Computed values

wurtzite AlN in P63mc, vacancy–Ge complex (Vac_Al–Ge_Al), charge 0, spin 1, about C1 symmetry, nucleus: N with 3 Al at 1.87 Å, 3.47 Å from the atom with the most spin by r²SCAN on HSE06 geometries (remark: in a test radical the isotropic part was over 25% off the all-electron value) -> ¹⁴N Fermi contact hyperfine constant 23.6 MHz, ¹⁴N dipolar HFCC A_dip (A∥ = A_iso + 2A_dip) 16.9 MHz